Calculated properties

r2SCAN+SOC gives Sc2HfIn (P4/mmm, No. 123) a N(E) within ~0.2 eV of E_F of 0.904 states/eV per atom and an average v_F of 3.333 10⁵ m/s.

HISS predicts that a (11-20)-oriented Ge6SiC surface (R3m, No. 160) (5.7 Å thick film) has a calculated electronic band gap of 0.00 eV.

EAM (force field) gives Al2MoW4 (R-3m, No. 166) a Debye temperature Θ_D from the average sound velocity of 341.4 K.

MS-PBEl gives Mg7CdSi4 (P-43m, No. 215) a mixing energy relative to Mg2Si and Cd2Si in the Fm-3m structure of -5.556 meV per atom.

optPBE-vdW predicts that substitutional Hg on the In site (Hg_In) in pyrochlore indium disilicate (substituted fraction x = 1/8) (remark: doubtful: it includes the strain energy of another functional's geometry) has an energy of substitution of 4.63 eV.

optB86b-vdW gives neutral Si on the Mn site (Si_Mn) (site 2 of 2) in Na2MnSiSe4 (P-4, No. 81) (32-atom simulation cell) a total spin magnetic moment of the cell of 5 Bohr magnetons and a largest atomic spin magnetic moment of 4.176 Bohr magnetons.

PBE0 predicts that substitutional O on the F site (O_F) (site 2 of 6) in Ag3SbF12 (P-1, No. 2) (substituted fraction x = 1/24) has a calculated max. energy gap near E_F of 2.380 eV, a calculated energy separation between the highest filled and lowest empty states of 2.380 eV, a total spin magnetic moment of the cell of 1 Bohr magnetons and a largest atomic spin magnetic moment of 1.031 Bohr magnetons.

DFT-HSE06 predicts that TiNbGe (P4/nmm, No. 129) has a N(E) within ~0.2 eV of E_F of 0.461 states/eV per atom.

AM05 gives the neutral Zn vacancy (V_Zn) in Zr3IrRhAuZn3 (P3, No. 143) (27-atom host supercell, chemical potentials taken from the elemental phases) (remark: doubtful: it includes the strain energy of another functional's geometry) an energy of formation of 1.89 eV.

PBEsol+D3 predicts that substitutional Te on the S site (Te_S) (next to 3 Cd and 1 Zn) in Cd3Zn2S2Se3 (R3m, No. 160) (Te doping level: 12.5%) has a calculated max. energy gap near E_F of 0.674 eV and a calculated energy separation between the highest filled and lowest empty states of 0.674 eV.

r2SCAN+rVV10 predicts that a (110)-oriented Mg2NiCu surface (Fm-3m, No. 225) (6.5 Å thick film) (remark: doubtful: it includes the strain energy of another functional's geometry) has a surface energy per unit area of 1.39 J/m².

DFT-PBEsol predicts that Ca5Ir3S9O3 (P-62m, No. 189) has a mean atomic volume of 19.5 A^3/atom.

DFT-r2SCAN gives neutral Te on the Pd site (Te_Pd) in Pd2Te3 (R-3m, No. 166) (35-atom simulation cell) a N(E) within ~0.4 eV of E_F of 0.512 states/eV per atom.

DFT-PBEsol gives Y2Ta2C3 (P-1) a N(E) within ~0.4 eV of E_F of 0.441 states/eV per atom.

DFT-PBEsol predicts that a (10-10)-oriented Y2ZrRh3 surface (P-3m1, No. 164) (16.3 Å thick film) has a work function Φ of 3.02 eV.

HLE17 predicts that Na2Ta2SeS3 (P3m1) has a calculated electronic band gap of 0.91 eV.

DFT-r2SCAN gives a (001)-oriented IrBiO4 surface (P21/c, No. 14) (7.3 Å thick film) a surface energy per unit area of 0.85 J/m².

DFT-r2SCAN gives NbW4MoC6 (P-6m2) a lattice constant a of 2.931 Å and a cell parameter along the c axis of 17.05 Å.

DFT-r2SCAN gives TiTaNb3C4 (Cm) a mean atomic volume of 12.2 A^3/atom.

DFT-r2SCAN gives Hf substituting for Zr (8-fold site) in Zr5Ga3 (P63/mcm) (1 in 20) a lattice constant a of 8.088 Å, a cell parameter along the c axis of 5.751 Å, an average of the 8 shortest interatomic distances from the doping site of 2.869 Å and a change in average atomic volume of -0.178 %.

SevenNet-0 (machine-learned potential) predicts that Sn substituting for In (site 2 of 4) in In4AlPSb4 (Cm) (1 in 12) has an energy of substitution of 0.34 eV.

DFT-PBEsol gives Sr2Pd4P3 (I-4m2, No. 119) an E_f of -0.93 eV/atom.

DFT-HSE06 predicts that substitutional Ir on the Si site (Ir_Si) (site 2 of 2) in kyanite (Al2SiO5) (P-1, No. 2) (substituted fraction x = 1/4) has a lattice constant a of 5.573 Å, a b-axis lattice constant of 7.255 Å, a cell parameter along the c axis of 8.041 Å, an average of the 4 shortest interatomic distances from the doping site of 1.889 Å and a change in average atomic volume of 3.493 %.

DFT-r2SCAN gives Pt8CuAg (P4/m, No. 83) a mean atomic volume of 15.1 A^3/atom.

vdW-DF2 gives Al5PAsSb3 (Imm2, No. 44) a hole conductivity effective mass (directional harmonic mean) of 0.237 m_0.

DFT-r2SCAN predicts that the (110) surface of VNiGa2 (P4/mmm) (5.7 Å film) (remark: doubtful) has a surface energy per unit area of 1.42 J/m².

WC gives Sc3RhCu2Al3 (P-62m, No. 189) a N(E) within ~0.4 eV of E_F of 0.734 states/eV per atom.

DFT-PBEsol predicts that InAl2GaP2Sb2 (P1, No. 1) has an E_f of -0.24 eV/atom.

r2SCAN+rVV10 gives substitutional Mo on the Si site (Mo_Si) (site 3 of 3) in 6H-silicon carbide (substituted fraction x = 1/24) a total spin magnetic moment of the cell of 2 Bohr magnetons and a largest atomic spin magnetic moment of 1.109 Bohr magnetons.

DFT-r2SCAN gives the neutral O vacancy (V_O) (next to 1 Cr and 2 Pd) in a sheet of CrPd2O6 (27-atom host supercell, chemical potentials taken from the elemental phases) (remark: doubtful: the run may have ended in a false, metastable or unconverged electronic or spin state) an energy of formation of 1.82 eV.

DFT-r2SCAN predicts that a (111)-oriented K2PtCl6-type potassium hexachlorotitanate surface (16.9 Å thick film) has a conduction band minimum below the vacuum level of 4.64 eV.

HLE17 predicts that a (001) film of CoNi (about 8 Å thick ({10-11} on the underlying hexagonal axes)) has a calculated electronic band gap of 0.00 eV.